Q: What does r²SCAN give for the (001) surface plane of FeB-type LaSi (film 6.0 angstroms in thickness)?
A: The density of states N(E) averaged over approximately E<sub>F</sub> ± 0.2 eV is 0.805 states/eV per atom.

Task: estimate the r²SCAN+SOC result for Cu<sub>2</sub>PSe<sub>4</sub> (space group I-42m).
Answer: density of states N(E) averaged over approximately E<sub>F</sub> ± 0.2 eV 0.825 states/eV per atom

Q: What does HSE give for the (001) surface plane of Al<sub>8</sub>Ir<sub>2</sub>W (space group Immm) (film 16.5 angstroms in thickness)?
A: The density of states N(E) averaged over approximately E<sub>F</sub> ± 0.2 eV is 0.251 states/eV per atom.

Task: estimate the r²SCAN+D3(BJ) result for the (001) surface plane of NbPd<sub>6</sub>Pt<sub>2</sub> (space group C2/m) (film 11.8 angstroms in thickness).
Answer: density of states N(E) averaged over approximately E<sub>F</sub> ± 0.2 eV 0.871 states/eV per atom

Task: estimate the HISS result for AsNbOY (space group P4/nmm).
Answer: density of states N(E) averaged over approximately E<sub>F</sub> ± 0.2 eV 0.416 states/eV per atom

Q: What does r²SCAN+SOC give for the (11-20) surface plane of BiInSn (space group P3m1) (film 8.5 angstroms in thickness) (remark: doubtful)?
A: The density of states N(E) averaged over approximately E<sub>F</sub> ± 0.2 eV is 0.474 states/eV per atom.

Q: What does HSE give for the (010) surface plane of Al<sub>6</sub>Cu<sub>2</sub>RuW (space group Amm2) (film 8.5 angstroms in thickness)?
A: The density of states N(E) averaged over approximately E<sub>F</sub> ± 0.2 eV is 0.293 states/eV per atom.

Task: estimate the GGA-PBEsol result for the (11-20) surface plane of CaIn<sub>2</sub>LaRh<sub>4</sub> (space group P-6m2) (film 9.1 angstroms in thickness).
Answer: density of states N(E) averaged over approximately E<sub>F</sub> ± 0.2 eV 0.850 states/eV per atom